Computed values

| crystal | space group | theory | remark | cell volume per atom [Å^3/atom] |
|---|---|---|---|---|
| hexagonal Pb<sub>2</sub>W | No. 180 | SevenNet-0 (machine-learned potential) | doubtful: it relaxed to a cell whose proportions differ from the given one's by over 8% | 25 |